Computed values

At the HISS level, the Si-Si + N complex at a regular bond near the SiO$_2$/Si(001) interface (depth in a-SiO$_2$ = 0.2 Å, relative to interface 2) (remark: one site in one model; shallow levels aren't counted; the defect moves or rebonds away from this site; its rebonding leaves an atom further out short of a bond) shows a stable charge state q for E$_F$ = E$_V$ (Si) of 1 e and an equilibrium defect charge for the Fermi level at E$_C$ of Si of -1 e.